Computed values

DFT (PBE) run on Zr3WRu2Si3 [Amm2] finished: formation energy = -0.83 eV per atom
rev-vdW-DF2 run on NaLiY2S4 [C2/m] (remark: doubtful: it includes the strain energy of another functional's geometry) finished: formation energy = -2.02 eV per atom
DFT (PBE) run on RhSi [P21/c] finished: formation energy = -0.80 eV per atom; vs measured: RhSi (P213): formation enthalpy -122.17 kJ/mol, or -0.63312 eV/atom
MACE-MPA-0+D3(BJ) (machine-learned potential) run on 10H-PbI2 [P3m1] finished: formation energy = -0.96 eV per atom; vs measured: PbI2 (CdI2 type, P-3m1): formation enthalpy -41.85 kcal/mol (298 K)